Q: What does PBEsol+D3(BJ) give for Cu2CdSiTe4 (Ama2)?
A: The hole effective mass (harmonic mean over directions) is 0.129 mₑ and the ΔE relative to the I-42m configuration is 25.97 meV/atom.

Task: estimate the MACE-MPA-0 (machine-learned potential) result for Pb3SiO5 (I4/mcm, #140).
Answer: mean atomic volume 15.5 Å³/atom

Task: estimate the SevenNet-l3i5 (machine-learned potential) result for V2TiTa2C5 (R3m).
Answer: G_H 158.7 GPa, VRH Young's modulus 403.2 GPa, C11 503.8 GPa, C12 187.2 GPa, C13 200.2 GPa and C33 450.8 GPa

Q: What does HSE give for Au5InS4 (P-1, #2) (lattice fixed to that of Au5BiS4)?
A: The calculated minimum direct band gap is 0.923 eV.

Q: What does HSE give for MnCo2In (Fm-3m, #225) (remark: doubtful)?
A: The G_H is 58.44 GPa, the VRH Young's modulus is 143.5 GPa, the C11 is 128.9 GPa, the C12 is 67.46 GPa, the C44 is 89.78 GPa and the ν (Hill average) is 0.228.

Task: estimate the r2SCAN+D3(BJ) result for WRe2S6 (P-6m2, #187).
Answer: enthalpy of formation -0.57 eV/atom

Q: What does PET-OMat-S (machine-learned potential) give for ScTi4Al5 (P4/mmm)?
A: The C44 is 104.0 GPa, the ν (Hill average) is 0.261, the longitudinal sound speed in the polycrystalline material is 7.004 km/s, the transverse wave speed c_T in a polycrystalline solid is 3.986 km/s and the θ_D from elastic constants is 515.2 K.

Q: What does GGA-PBEsol give for AlSiSb (P3m1) (+3% biaxial strain in the (11-20) plane, other dimensions held)?
A: The ΔE vs. the undeformed cell is 20.32 meV/atom and the mean in-plane stress σ_∥ (positive = tensile) is 3.926 GPa.

Q: What does TASK give for SeBr3 (Cm, #8) (lattice fixed to that of TeBr3) (remark: doubtful)?
A: The electron effective mass m* is 2.46 mₑ.

Q: What does GGA-PBEsol give for Mg3Y3Au2Cu (P-62m, #189) (-2.4% biaxial strain parallel to (11-20))?
A: The mean density of states in a window of roughly ±0.2 eV centred on E_F is 0.758 states/eV per atom, the ΔE vs. the undeformed cell is 8.234 meV/atom and the mean in-plane stress σ_∥ (positive = tensile) is -2.584 GPa.

Task: estimate the r2SCANh result for ScGaO3 (C2/c, #15).
Answer: calculated minimum direct band gap 5.151 eV

Task: estimate the MS1 result for Y3TiO6 (R3, #146) (remark: doubtful: it includes the strain energy of another functional's geometry).
Answer: enthalpy of formation -3.51 eV/atom

Q: What does r²SCAN give for V2RhNi (P4/mmm)?
A: The density is 8.687 g/cm³, the mean distance to the closest neighbouring atom is 2.584 Å, the unit cell dimension a is 2.622 Å, the lattice parameter c is 7.324 Å and the mean distance between the nickel site and the 12 closest atoms is 2.588 Å.

Task: estimate the r²SCAN result for PbCdSnTe3 (Imm2, #44).
Answer: calculated band gap 0.00 eV

Q: What does r²SCAN give for Zn3Se2Te (I-4m2) (+2% uniaxial strain along [100])?
A: The hole effective mass (harmonic mean over directions) is 0.268 mₑ, the median optical excitation energy is 5.444 eV, the ΔE vs. the undeformed cell is 2.231 meV/atom and the uniaxial stress (tension positive) is 1.419 GPa.

Task: estimate the GGA-PBEsol result for Ta3Cr7FeAl (P3m1, #156).
Answer: enthalpy of formation -0.13 eV/atom